1. Ca3AgO4 (Pm-3m): DFT-r2SCAN ΔHf -2.48 eV/atom